{"formula": "ScFeCl6", "case": "two-dimensional (2D) nanosheet", "xc": "GGA-PBEsol", "remark": "doubtful: it includes the strain energy of another functional's geometry", "mixing enthalpy ΔH_mix with respect to ScCl3 and FeCl3 in the same 2D structure [meV/atom]": 7.364}